Task: estimate the optB88-vdW//rev-vdW-DF2 result for SiClI3(ads) → SiI3(ads) + Cl(ads) on Si-terminated TaSi2(10-12) (remark: the same calculation in rev-vdW-DF2 missed its lab check; the path may rise further; only an estimate, as no saddle converged; further bonds break past the saddle).
Answer: Ea from the adsorbed reactant 0.23 eV and transition-state energy referenced to the vapour-phase reactant -0.55 eV

Task: estimate the ωB97X-D3(BJ) result for gaseous SiH2(OMe)⁻ (singlet, anion of: dihydrido(methoxo)silicon).
Answer: r(Si-H) (center to ligand) 1.559 Å, Si–O interatomic distance 1.746 Å, H–Si–H interatomic angle 92 deg and H–Si–O valence angle 98 deg

Q: What does r²SCAN+rVV10 give for the reaction B-O + HF → B-F + H-O of one molecule with one B-O bond in BSG dielectric containing four boron atoms per 15 silicon atoms (represented by Si30B8O72) (at one 1.37 Å bond between the attacked B (bonded to 3 O) and the leaving O (bonded to 1 B and 1 Si, bond angle 125°), selected for its low transition state) (remark: not checked against measurements; the glass is a bond-switching model)?
A: The energy of the pre-reaction complex relative to the gas-phase molecule and the bare glass is -0.48 eV.

Q: What does r²SCAN+rVV10 give for the band of the antisymmetric deformation of CH3 bonded to N (mixed with the antisymmetric deformation of CH3 bonded to C; scissor of CH2 bonded to C and N; 6 modes per cell) at the reacting site after the step N-H* + Hf(NEtMe)4 → N-Hf(NEtMe)3* + HNEtMe on β-Si3N4(0001) with 6.0 NH2/nm² and 6.0 NH/nm² (lateral cell size 1.5 nm²) (remark: such values missed their lab check in r2SCAN+rVV10; the product may have lower forms)?
A: The lowest harmonic frequency in the band is 1454 cm-1, the position of the band's highest-lying mode in the harmonic approximation is 1507 cm-1, the harmonic frequency ω seen with the IR field perpendicular to the surface plane is 1486 cm-1 and the ν̃_harm for in-plane polarised light is 1475 cm-1.

Q: What does transition-state theory on rev-vdW-DF2//r²SCAN+rVV10 give for HfCl4 adsorbed on a full inhibitor layer of acetylacetone (enol) (bound by Hacac → C5H7O2* + ½ H2; 2.7 per nm²) on bare Co(0001) (1.47 nm² cell, gas at 10 Pa) (remark: not checked against measurements; with estimated vibrations)?
A: The log10 θeq of the intact molecule at 250 °C, neglecting reactions is -10.2.

Task: estimate the PBEsol (partly with r²SCAN force constants) + T-matrix result for the Bi_Zn defect in wurtzite zinc oxide (in the q = +1 charge state) (remark: not checked against measurements; the defect's scattering is probably a little low; a weak resonance can come from the cell's size).
Answer: frequency of resonant phonon scattering 1.4 THz

Task: estimate the ωB97M-V/SMD//B3LYP-D4 result for aqueous-phase scission of the aluminum–oxygen bond in AlF2(H2O)-OAl(OH)2(H2O) (a molecular model for Al2O3) by the OH⁻ ion (with 3 extra water molecules treated explicitly, 1 mol L⁻¹ etchant, via hydrolysis) (remark: this method missed its lab check; the metal has fewer neighbors than in many solids, so may react far more easily than its film; the metal may hold too few waters; ωB97M-V's barriers on metals are below measured ones; forms with a further bridge, which can be much lower, were left out).
Answer: ΔE‡_elec(gas) contribution to ΔG‡ (25 °C) 29.6 kJ mol⁻¹, continuum solvation contribution to the Gibbs energy of activation at 25 °C -1.2 kJ mol⁻¹, zero-point vibrational energy (ZPVE) contribution to the Gibbs energy of activation at 25 °C -8.9 kJ mol⁻¹, thermal enthalpy contribution to the Gibbs free energy of activation at 25 °C 0.0 kJ mol⁻¹ and activation entropy term −TΔS‡ at 25 °C -0.9 kJ mol⁻¹

Q: What does LC-ωPBE-D3(BJ)/SMD//B3LYP-D4 give for aqueous-phase scission of the gallium–arsenic bond in Ga(OH)2(H2O)-AsH2 (a molecular model for GaAs) by the HF2⁻ ion (plus 3 explicit H2O, etchant conc. 1 M, route beginning with attachment of the incoming group to the metal) (remark: this method missed its lab check; in ωB97M-V/SMD it lies below a neighboring minimum, so is no barrier from that side; the vibrations don't confirm a saddle; includes the metal's uptake of water; the metal may hold too few waters)?
A: The free energy of the third transition state (Ga-As bond breaking) with respect to the isolated reactants at 25 °C is 6.5 kJ mol⁻¹.

Q: What does LAK on r²SCAN geometries give for an O atom (bonded to 1 Ga and 3 Zn; 3.39 Å from the defect) at interstitial H (charge +1; as a hydroxyl; nearest metals Zn at 2.2 Å, Zn at 2.4 Å, Zn at 2.4 Å, Ga at 2.6 Å and Zn at 2.8 Å) in In-Ga-Zn oxide (amorphous, 1:3:6 metal atomic ratio) (remark: such values missed their lab check; a learned potential made the glass; includes a lasting rearrangement of the glass)?
A: The ¹⁷O quadrupole coupling constant (C_Q) is -2.80 MHz.

Task: estimate the r²SCAN+rVV10 result for surface-fluorinated α-Al2O3(0001) having 15.3 bridge-bonded F/nm² and then taking up 0.7 HF/nm² (lateral cell area of 1.37 nm²) (remark: from a provisional projection).
Answer: average ICOHP of the F-H bonds for added F coordinated to 1 H -9.79 eV and average covalent bond order ICOBI between F and H for newly added F bonded to 1 H 0.72

Task: estimate the LDA result for the P21/c monoclinic phase of ZrO2 with Lu dopants on 12.5% of cation sites and Ta co-dopants on 12.5% (σ = 0, single SQS configuration, Zr24Lu4Ta4O64).
Answer: direction-averaged clamped-strain static permittivity 19.8, smallest principal value of εr^S (static) 15.9, intermediate principal static κ at fixed strain 20.7 and maximum principal value of the clamped static dielectric tensor (constant strain) 22.7

Q: What does RPBE//rev-vdW-DF2 give for the reaction IrH(PF3)4(g) + Al(CH3)3(g) → IrAl(s) + 4 PF3(g) + C2H6(g) + CH4(g) (remark: this method missed its lab check, putting depositions too far uphill)?
A: The reaction energy (electronic) is -1.40 eV, the Gibbs free energy change at 200 °C for gaseous reactants and products each at 1 bar is -4.05 eV, the Gibbs free energy change at 300 °C for gaseous reactants and products each at 1 bar is -4.58 eV and the Gibbs free energy change at 400 °C for gaseous reactants and products each at 1 bar is -5.09 eV.

Q: What does r²SCAN-D4//ωB97X-D3(BJ) give for the gas-phase ion-pair formation e⁻ + ZnMe(tBu) → ZnMe⁻ + tBu⁺ + e⁻ (remark: not checked against measurements)?
A: The thermochemical threshold at 0 K is 8.34 eV.

Task: estimate the r²SCAN with spin–orbit coupling result for Br2 La2 P1 (space group #164) (relaxed using the r2SCAN functional) (remark: without dispersion, so weakly bound layers or chains may lie too far apart).
Answer: ballistic conductance per unit area across the (0001) plane 0.0263 ×10¹⁵ S/m², ballistic conductance per unit area across the (10-10) plane 0.275 ×10¹⁵ S/m², ballistic conductance per unit area across the (11-20) plane 0.277 ×10¹⁵ S/m² and ballistic conductance per unit area across the (10-11) plane 0.259 ×10¹⁵ S/m²

Q: What does rev-vdW-DF2 give for the band of the antisymmetric Hf-Cl stretch of Cl bonded to Hf (mixed with the torsion of OH bonded to Si; one mode per cell) at the reacting site before the step O-HfCl3* + N2H4 → O-HfCl2(NHNH2)* + HCl (earlier: HfCl4 binds at O-H and loses Cl as HCl) on hydroxylated (101) face of α-cristobalite SiO2 with 4.9 OH nm⁻² present as single silanols (lateral cell size 1.6 nm²)?
A: The average length of the stretching bonds is 2.375 Å.

Q: What does ωB97M-V//PBE0-D3(BJ) give for the gas-phase reaction TaHI4 → TaI3 + HI (remark: not checked against measurements; unsure, as CCSD(T) disagrees)?
A: The reaction enthalpy ΔHr at T = 298 K is 214.5 kJ mol⁻¹, the reaction Gibbs free energy at 298 K and 1 bar is 163 kJ mol⁻¹, the reaction Gibbs free energy at 500 K and 1 bar is 127 kJ mol⁻¹ and the reaction Gibbs free energy at 700 K and 1 bar is 91 kJ mol⁻¹.

Task: estimate the ωB97M-V/SMD//B3LYP-D4 result for the intermediate for Ga-As bond breaking in wet etching of GaAs by aqueous OH⁻ (cluster model Ga(OH)2(H2O)-AsH2) (4 further explicit waters, etchant at 1 mol/L, hydrolysis; at this point: with the bond broken and no new group other than water on the metal).
Answer: Wiberg bond order (WBO) of the gallium–arsenic bond to the leaving group 0.03, IAO charge on the central Ga atom 1.37 e and IAO partial charge of the leaving arsenic atom -0.64 e

Task: estimate the GGA-PBEsol result for tellurium-doped HfO2 in the polar Pca2_1 phase, Te on 6.25% of cation sites (fully relaxed, one Hf30Te2O64 SQS, uniform switching through the tetragonal P4_2/nmc structure) (remark: not checked against measurements; the tetragonal structure is distorted).
Answer: polarization reversal barrier 95.9 meV per formula unit, total energy change on polarization reversal with the dopant configuration frozen 2.2 meV per formula unit and Ps along c (ΔP/2) 50.3 μC/cm2

Q: What does GGA-PBEsol give for Ta on Ru's site at the prismatic ⟨a⟩ edge dislocation in Ru (space group P63/mmc) (Burgers vector 1/3⟨11-20⟩, line along [0001], glide plane (1-100), one defect per 8.5 Å of line)?
A: The nearest-neighbor distance of Ta in the bulk is 2.66 Å and the Löwdin atomic charge on Ta (bulk) is 0.14 e.

Q: What does HSE06 give for a Si dangling bond (backed by three Si, a model of the Pb1 centre) with added Br near the interface of (001) silicon with a SiO2 overlayer (at a depth of 0.7 Å in the Si from interface 2) (remark: one site in one model; shallow levels aren't counted; a lower structure may be missing)?
A: The charge state of lowest formation energy over the whole Si band gap is 0.00 e.

Task: estimate the r²SCAN-D4/SMD//B3LYP-D4 with no outer waters result for the formation of [AlF4(H2O)2]⁻ from [AlF3(H2O)3] and F⁻ in water with release of H2O (remark: the same calculation in ωB97M-V/SMD missed its lab check; the method's mean absolute error on like measurements is 8.8 log units).
Answer: log10 K_assoc at T = 25 °C 16.4

Task: estimate the scalar-relativistic r²SCAN result for an isolated pair of neutral Ca and Xe atoms (lowest electronic state found, spin-unrestricted).
Answer: net unpaired electron count at an internuclear distance of 1.4 Å 2, net unpaired electron count at an internuclear distance of 1.5 Å 0.00, net unpaired electron count at an internuclear distance of 1.6 Å 0.00, net unpaired electron count at an internuclear distance of 1.8 Å 0.00, net unpaired electron count at an internuclear distance of 2 Å 0.00 and net unpaired electron count at an internuclear distance of 2.2 Å 0.00

Q: What does r²SCAN on r²SCAN+rVV10 geometries give for 2H-WSe2 (space group P63/mmc) with As replacing 1.56% of the Se atoms (5.0×10²⁰ cm⁻³) (bulk layered material, ordered neutral dopants, lattice constants fixed at pristine r2SCAN+rVV10 values, SOC neglected) (remark: not checked against measurements)?
A: The Fermi level position below the VBM in a rigid-band model of the undoped host with the same number of holes is 0.258 eV and the DOS at the Fermi level in the rigid-band approximation (undoped host, same hole density) is 4.2e+21 per eV per cm³.

Task: estimate the harmonic transition-state theory on rev-vdW-DF2 result for the reaction Ti(CH3)(NH3)Cp2* → Ti(CH3)(NH2)Cp2* + H* on N/Ti-terminated TiN(100) (remark: this method missed its lab check on barriers).
Answer: log10 of the forward rate constant in s⁻¹ at 200 °C 7.9, log10 of the forward rate constant in s⁻¹ at 300 °C 8.7, log10 of the forward rate constant in s⁻¹ at 400 °C 9.3 and log10 of the backward rate constant in site⁻¹ s⁻¹ at 300 °C and unit coverages 5.9